We ran HISS on an O vacancy near the interface of SiO2 on the polar faces of GaN (3.6 Å into the amorphous SiO2 from interface 1, the Ga face, (0001), of GaN against SiO2, at a site bonded to 2 Si) (remark: one site in one model; a nearby site is lower; a lower state of another sort isn't counted; not converged with the cell's size; the same calculation in HSE06 missed its lab check) and found that its defect transition level (+2/0) above E_V of GaN is 2.97 eV. We ran DFT-r2SCAN on a near-interface interstitial H atom in the Al₂O₃-on-GaN(0001) stack (interface 1: amorphous Al₂O₃ on the (0001) Ga-terminated face of GaN, site 3.7 Å into the Al₂O₃, bonded to 1 O at q = +1, to 1 Al at q = -1) (remark: one site in one model; a metastable level in HSE06; the same calculation in HSE06 missed its lab check) and found that its defect transition level (0/-1) above E_V of GaN is 0.54 eV. We ran DFT-HSE06 on a near-interface H interstitial at coherently strained Al₀.₂₅Ga₀.₇₅N on GaN(0001) (0.1 Å into the Al0.25Ga0.75N from interface 2, the N face, (000-1), of GaN against Al0.25Ga0.75N, bonded to 1 Ga + 1 N at charge +1, bonded to 1 Al + 2 Ga at charge -1) (remark: one site in one model; a metastable level; this method missed its lab check) and found that its defect transition level (0/-1) above E_V of GaN is 1.90 eV, its depth of the (0/-1) level below the GaN conduction band minimum is 1.31 eV, its defect transition level (0/-1) above E_V of Al₀.₂₅Ga₀.₇₅N is 2.11 eV and its depth of the (0/-1) level below the Al₀.₂₅Ga₀.₇₅N conduction band minimum is 1.60 eV. We ran DFT-r2SCAN on an N dangling bond (backed by three Ga) with added H near the interface of Al2SiO5 on GaN(0001) (1.2 Å from the Al₂SiO₅/N-face GaN(0001̄) interface (interface 2), on the GaN side) (remark: one site in one model; a lower structure may be missing; the same calculation in HSE06 missed its lab check) and found that its defect transition level (+1/0) above E_V of GaN is 0.30 eV. When an N vacancy near the interface of Si₃N₄ on the polar faces of GaN (GaN(0001̄)/a-Si₃N₄, N face, interface 2, 5.3 Å into a-Si₃N₄, site coordinated by 3 Si) is calculated with TASK (remark: one site in one model; the glass itself may hold the carrier; the same calculation in HSE06 missed its lab check), the defect transition level (0/-1) above E_V of GaN is 2.31 eV.